Computed values

ωB97M-V//ωB97X-D3(BJ) gives the gas-phase ion-pair formation e⁻ + SnMeCl3 → SnCl3⁻ + CH3⁺ + e⁻ (remark: not checked against measurements) a thermochemical onset at 0 K of 8.56 eV. BEEF-vdW on rev-vdW-DF2 geometries predicts that an ordered monolayer of the carboxylic acid C13H23F3O2 (R-COOH → RCOO* + H*, R = 12,12,12-trifluorododecyl, H* on a surface anion) on bare monoclinic HfO2(-111) (remark: not checked against measurements; a small difference, which magnifies errors) has an energy change per molecule added on taking the packing density from 2.29 to 4.58 per nm² (negative if energy is released) of -1.1 eV. harmonic transition-state theory on optB88-vdW//rev-vdW-DF2 predicts that the loss of one H atom from adsorbed CHOH to the Ni(111) surface, leaving COH* and H* (remark: the same calculation in rev-vdW-DF2 missed its lab check on barriers) has a log₁₀ of the forward rate constant kf (s⁻¹) at 200 °C of 12.4, a log₁₀ of the forward rate constant kf (s⁻¹) at 300 °C of 12.5, a log₁₀ of the forward rate constant kf (s⁻¹) at 400 °C of 12.6 and a log10 of the reverse rate coefficient in s⁻¹ per surface site at 300 °C, for unit coverages of the reacting species of 5.4. LAK on r2SCAN geometries predicts that an In atom (bonded to 6 O; 3.97 Å from the defect) at an O vacancy holding one H (charge -1; as H on metal; the missing O was bonded to 1 In and 2 Zn; nearest metals Zn at 1.9 Å, Zn at 2.2 Å, In at 2.4 Å, In at 2.8 Å and Zn at 3.1 Å) in a-InGaZnO (In:Ga:Zn = 2:1:3) (remark: such values missed their lab check, which had only other elements; a learned potential made the glass; it may ionize in a larger cell; metals trap two of the electrons, and in HSE06 such forms are almost never as stable as charge +1) has a nuclear quadrupole interaction constant C_Q(¹¹⁵In) of 197 MHz. r2SCAN with semicore states gives a Ga atom (bonded to 4 O at 1.81 to 1.91 Å) (the higher in coupling of 2 such) in a-InGaZnO (In:Ga:Zn = 2:2:1) (quenched, defect-free, sample ID 8) (remark: such values missed their lab check; a learned potential made the glass) a ⁷¹Ga quadrupole coupling constant (C_Q) of 25.2 MHz. r²SCAN gives Si on Ta's site in amorphous TaC (mean over sites) (remark: not checked against measurements; a learned potential made the glass; some hops differ from the host atom's; only 2 sites gave a value; sites were chosen for an easy hop of the host's atom) an E_bind to an adjacent Ta vacancy (> 0 for attraction) of 0.52 eV and a relative activation energy for vacancy hopping vs Ta (barrier difference less binding) of -1.57 eV. ωB97M-V//ωB97X-D3(BJ) gives the gas-phase fragmentation [Fe(CO)]⁺ → Fe⁺ + CO (remark: not checked against measurements; unsure, as CCSD(T) disagrees; a ground state's spin is unsure) a dissociation energy at 0 K of 1.67 eV. GGA-PBEsol predicts that Ce-substituted Pca2₁ Hf0.5Zr0.5O2, 6.25% of cation sites (in-plane cell vectors of the polar phase's (111) plane scaled by +1% biaxial strain, own orientation of lowest energy, one special quasi-random Hf15Zr15Ce2O64 cell) (remark: not checked against measurements) has an energy referenced to the polar Pca21 film of 0.0 meV per formula unit. r2SCAN with HSE06 band edges predicts that a substitutional carbon atom (C_{Si}) in diamond cubic Si has a sole stable charge state of 0.00 e. rev-vdW-DF2 predicts that the bond-breaking step that turns adsorbed CH3NHCH2CH2 into adsorbed CH3NHCH2CH plus hydrogen adatom on Ni/Si-terminated NiSi(111) has a length of the breaking C-H bond in the transition state of 1.67 angstrom, an imaginary frequency of the transition state (magnitude, rigid slab) of 801 cm-1, a Bader charge on the adsorbate in the transition state (net) of -1.06 e and a zero-point energy contribution to the forward activation barrier of -0.17 eV. B2GP-PLYP-D3(BJ)//ωB97X-D3(BJ) gives the gas-phase ion-pair formation e⁻ + Co(CO)2(NO)(PH3) → Co(CO)(NO)(PH3)⁻ + CO⁺ + e⁻ (remark: not checked against measurements) a thermochemical onset at 0 K of 14.69 eV. RPBE on r2SCAN geometries gives an added Ir atom in a-Ru50Ti50 (starting positions at the largest voids, after relaxation, mean over sites) (remark: the same calculation in r2SCAN missed its lab check; a learned potential made the glass; single hops understate the barrier to diffusion) a lowest barrier for a single hop of 1.21 eV. r²SCAN predicts that migration of the tungsten interstitial in TiB2 [P6/mmm, hexagonal] (remark: not checked against measurements; may not be converged with the cell's size) has a transition-state solution energy of W, highest saddle, vs. elemental bulk W of 14.93 eV. PBE0-D3(BJ)/SMD//B3LYP-D4 gives the wet-etch step in which HF in water breaks the Sn-O bond of the SnO2 cluster model Sn(OH)3-OSn(OH)3 (1 further explicit water, etchant at 1 mol/L, a path on which the metal first binds the new group) (remark: this method missed its lab check; includes the metal's uptake of water; the metal may hold too few waters; forms with a further bridge, which can be much lower, were left out) a relative Gibbs energy of the pre-reactive complex (25 °C, separated reactants as zero) of -4.7 kJ mol⁻¹, a relative Gibbs energy of TS1 (Sn-F bond forming and H transfer, 25 °C, separated reactants taken as zero) of 4.0 kJ mol⁻¹, a G(intermediate) − G(separated reactants) at 25 °C (bond intact, new non-aqua ligand on the metal) of -50.2 kJ mol⁻¹, a Gibbs free energy of TS2 (Sn–O bond cleavage) relative to the separated reactants at 25 °C of -2.8 kJ mol⁻¹ and a ΔGPC relative to isolated reactants (T = 25 °C) of -5.7 kJ mol⁻¹. r²SCAN gives a sulfur substitutional on oxygen (S_{O}) in cubic In2O3 (M_tot = 1 μ_B at q = +1, M_tot = 0 μ_B at q = 0) (remark: one charge is never the lowest (negative U); from an extrapolated curve; such values missed their lab check) a Franck–Condon energy EFC in final charge state +1, from the ground-state geometry of initial charge state 0 of 0.61 eV and a Huang–Rhys factor S for relaxation in charge state +1 from the geometry of charge state 0 of 21. r2SCAN-D4/SMD//B3LYP-D4 predicts that the aqueous cleavage of the Si-N bond of Si(OH)3-NH2 (a cluster model of silicon nitride) by acid hydrolysis with H3O⁺ (3 further explicit waters, etchant at 1 mol/L, an alternative to the lowest path found, associative path) (remark: this method missed its lab check; ωB97M-V's Si-N barriers are far below those from measured etch rates) has a Gibbs free energy barrier at 25 °C (largest rise from the reactants or any preceding minimum) of 24.0 kJ mol⁻¹.